First-principles data

| Crystal | Case | Method | Remark | Result |
|---|---|---|---|---|
| W(CO)6 adsorbed on a free monolayer of WSe2 | coverage 0.66 per nm², intact | r2SCAN+rVV10 | - | deformation energy of the substrate 0.00 eV; molecular deformation energy on adsorption 0.00 eV; interaction energy of the deformed adsorbate and surface -0.37 eV; change in nonlocal dispersion energy on adsorption -0.33 eV |
| Zr(NMe2)4 adsorbed on hydroxylated monoclinic HfO2(001), with 7.6 bridging OH per nm² | coverage 0.95 per nm², intact | r2SCAN+rVV10 | at best metastable, as a reacted form is lower in r2SCAN+rVV10 | deformation energy of the substrate 1.53 eV; molecular deformation energy on adsorption 2.56 eV; interaction energy of the deformed adsorbate and surface -6.52 eV; change in nonlocal dispersion energy on adsorption -1.22 eV |
| Hf(MeCp)2Me(OMe) adsorbed on bare β-Mo2N(001) | coverage 0.69 per nm², intact | r2SCAN+rVV10 | partly dissociated, with a bond stretched by over 18%; the surface is metastable, as it has a lower form | deformation energy of the substrate 1.02 eV; molecular deformation energy on adsorption 6.40 eV; interaction energy of the deformed adsorbate and surface -10.44 eV |
| CH₄ on InP(100) (2×2) with P dimers each bearing a single H | 0.72 intact molecules per nm² | r2SCAN+rVV10 | - | deformation energy of the substrate 0.00 eV; molecular deformation energy on adsorption 0.00 eV; interaction energy of the deformed adsorbate and surface -0.21 eV; change in nonlocal dispersion energy on adsorption -0.13 eV; change in zero-point vibrational energy on adsorption 0.03 eV; ω_max of the adsorbate (harmonic) 3148 1/cm |
| RuCp2 adsorbed on chlorinated α-Al2O3(0001), with 5.1 terminal Cl and 5.1 bridging OH per nm² | 0.73 intact molecules per nm² | r2SCAN+rVV10 | - | deformation energy of the substrate 0.00 eV; molecular deformation energy on adsorption 0.00 eV; interaction energy of the deformed adsorbate and surface -0.33 eV; change in nonlocal dispersion energy on adsorption -0.28 eV |
| MoF₆ on unpassivated, bare Ta(110) | 0.81 intact molecules per nm² | r2SCAN+rVV10 | partly dissociated, with a bond stretched by over 18%; at best metastable, as a reacted form is lower in r2SCAN+rVV10 | deformation energy of the substrate 0.38 eV; molecular deformation energy on adsorption 3.78 eV; interaction energy of the deformed adsorbate and surface -8.44 eV; change in nonlocal dispersion energy on adsorption -0.38 eV |
| SiMe3(NHSiMe3) adsorbed on bare GaAs(110) | 0.74 intact molecules per nm² | r2SCAN+rVV10 | - | deformation energy of the substrate 0.45 eV; molecular deformation energy on adsorption 0.68 eV; interaction energy of the deformed adsorbate and surface -2.00 eV; change in nonlocal dispersion energy on adsorption -0.66 eV |
| InMe3 adsorbed on bare 4H-SiC(11-20) | 0.93 intact molecules per nm² | r2SCAN+rVV10 | partly dissociated, with a bond stretched by over 18%; at best metastable, as a reacted form is lower in r2SCAN+rVV10 | deformation energy of the substrate 1.52 eV; molecular deformation energy on adsorption 6.03 eV; interaction energy of the deformed adsorbate and surface -10.63 eV; change in nonlocal dispersion energy on adsorption -0.50 eV |
| octafluorocyclobutane adsorbed on θ-TaN(0001), with a full layer of NH in the places of the next N | 1.12 intact molecules per nm² | r2SCAN+rVV10 | an idealized termination | deformation energy of the substrate 0.00 eV; molecular deformation energy on adsorption 0.01 eV; interaction energy of the deformed adsorbate and surface -0.39 eV; change in nonlocal dispersion energy on adsorption -0.32 eV |
| PH₃ on the fluorinated (0001) surface of wurtzite ZnO, bridging F density 5.6 nm⁻² | 0.92 intact molecules per nm² | r2SCAN+rVV10 | the slab has an unscreened polarization field; a bond of the surface opens | deformation energy of the substrate 0.46 eV; molecular deformation energy on adsorption 0.10 eV; interaction energy of the deformed adsorbate and surface -1.47 eV; change in nonlocal dispersion energy on adsorption -0.18 eV; change in zero-point vibrational energy on adsorption 0.09 eV; ω_max of the adsorbate (harmonic) 2501 1/cm |
| CF₂ on AlN(0001) terminated by a 3:1 mix of OH and H₂O on the top Al atoms | 1.00 intact molecules per nm² | r2SCAN+rVV10 | the slab has an unscreened polarization field; the surface is metastable, as it has a lower form; at best metastable, as a reacted form is lower in r2SCAN+rVV10 | deformation energy of the substrate 0.13 eV; molecular deformation energy on adsorption 0.01 eV; interaction energy of the deformed adsorbate and surface -0.57 eV; change in nonlocal dispersion energy on adsorption -0.15 eV; change in zero-point vibrational energy on adsorption 0.05 eV; ω_max of the adsorbate (harmonic) 1198 1/cm |
| SiH3(NMe2) adsorbed on bare monoclinic WO3(001) | coverage 0.92 per nm², intact | r2SCAN+rVV10 | at best metastable, as a reacted form is lower in r2SCAN+rVV10 | deformation energy of the substrate 0.38 eV; molecular deformation energy on adsorption 0.33 eV; interaction energy of the deformed adsorbate and surface -1.63 eV; change in nonlocal dispersion energy on adsorption -0.50 eV |
| GaMe3 adsorbed on GaN(10-10), with one F on each top Ga and one H on each top N | 1.01 intact molecules per nm² | r2SCAN+rVV10 | at best metastable, as a reacted form is lower in r2SCAN+rVV10 | deformation energy of the substrate 0.05 eV; molecular deformation energy on adsorption 0.09 eV; interaction energy of the deformed adsorbate and surface -1.01 eV; change in nonlocal dispersion energy on adsorption -0.37 eV |
| W(NtBu)2(NMe2)2 adsorbed on Si(100)-(2×1), with one NH2 and one H on each dimer, and every NH2 on the same side of the row | coverage 0.42 per nm², intact | r2SCAN+rVV10 | - | deformation energy of the substrate 0.05 eV; molecular deformation energy on adsorption 0.04 eV; interaction energy of the deformed adsorbate and surface -0.89 eV; change in nonlocal dispersion energy on adsorption -0.55 eV |
| dicobalt hexacarbonyl tert-butylacetylene adsorbed on hydroxylated bixbyite In2O3(111), with 3.4 bridging OH per nm² | 0.56 intact molecules per nm² | r2SCAN+rVV10 | a bond of the surface opens | deformation energy of the substrate 4.42 eV; molecular deformation energy on adsorption 2.83 eV; interaction energy of the deformed adsorbate and surface -8.52 eV; change in nonlocal dispersion energy on adsorption -0.81 eV |